According to DFT-r2SCAN, a Ga dangling bond (backed by three N) with Si in place of the Ga near the interface of SiO2 on the polar faces of Al0.25Ga0.75N (0.6 Å inside Al0.25Ga0.75N from interface 1, where its (0001) metal face meets SiO2) (remark: one site in one model; its depth differs with its charge; not checked against measurements) has a passivation reaction energy (negative if exothermic) exchanging atoms with Si and α-Ga (Fermi level at mid-gap of Al0.25Ga0.75N) of -0.18 eV.